DFT results

RPBE//rev-vdW-DF2 predicts that Ir(cyclo[C(CH2)CHCHCHCH])(chd) adsorbed on Ir(211) (chd: 1,3-cyclohexadiene) (remark: the same calculation in rev-vdW-DF2 missed its lab check; a pose with a barely broken bond is lower; some starts fell apart, so it may be short-lived) has a formation energy E$_{f}$ with respect to solid iridium and gaseous CH$_{4}$ and H$_{2}$ of 12.79 eV.
RPBE//rev-vdW-DF2 predicts that cyclo[CH2CH2CH2CH2CH] adsorbed on Ni-terminated δ-Ni2Si(100) (axes b < a < c) (remark: the same calculation in rev-vdW-DF2 missed its lab check) has an energy of formation from CH$_{4}$(g) and H$_{2}$(g) of 4.97 eV.
RPBE//rev-vdW-DF2 predicts that surface-bound Ta(CH$_{3}$)$_{3}$ on silicon-terminated TaSi$_{2}$(10$\bar{1}$2) (remark: the same calculation in rev-vdW-DF2 missed its lab check; the surface itself rearranges) has a formation energy E$_{f}$ with respect to solid tantalum and gaseous CH$_{4}$ and H$_{2}$ of 2.62 eV.
HISS gives oxygen interstitial (O_i) in amorphous Ga-Zn oxide with Ga:Zn = 2:1 (at a site where it rests at charge 0 as a peroxide ion, with O bonded to Ga at 1.90 Å, Zn at 2.15 Å, Zn at 2.31 Å, and O bonded to Zn at 2.01 Å, Zn at 2.04 Å, Fermi level at the conduction band minimum, against ½O2) (remark: a learned potential made the glass; not checked against measurements, and a related check on crystals missed; a single hole may be bound too weakly; one site in one model) a formation energy in charge state -1 of -0.88 eV.
hybrid DFT (HSE06) predicts that missing O atom near the interface of amorphous ZrO$_{2}$ with amorphous Al$_{2}$O$_{3}$ (0.9 Å into the amorphous Al2O3 from interface 1, at a site bonded to 2 Al + 1 Zr, Fermi level at the VBM of amorphous ZrO2, against O2 molecules) (remark: one site in one model; includes a wider rearrangement of the stack; not converged with the cell's size; not checked against measurements) has a defect formation energy in charge state +1 of 2.53 eV and a defect formation energy in charge state 0 of 6.19 eV.
optB88-vdW//rev-vdW-DF2 predicts that SiIN(CH$_{3}$)$_{2}$(ads) on Si-terminated TiSi$_{2}$(111), C54 phase (remark: the same calculation in rev-vdW-DF2 missed its lab check) has a ΔE$_{form}$ against gas-phase CH$_{4}$, NH$_{3}$, SiH$_{4}$, HI and H$_{2}$ of -0.28 eV.
HISS gives interstitial molecular N$_{2}$ in amorphous InGaZnO$_{4}$ quenched at 270 K/ps (at a site beside a void where it rests at charge 0 as an N2 molecule, with N bonded to no metal, and N bonded to no metal, Fermi level at the conduction band minimum, against N2 gas) (remark: a learned potential made the glass; not checked against measurements; without dispersion; one site in one model) a formation energy in charge state 0 of 0.94 eV.
rev-vdW-DF2 gives Mo(CH$_{2}$CHCH$_{2}$)(CH$_{2}$CHCH) adsorbed on the Mo(110) surface (remark: this method missed its lab check; some starts fell apart, so it may be short-lived) a formation energy E$_{f}$ with respect to solid molybdenum and gaseous CH$_{4}$ and H$_{2}$ of 3.84 eV.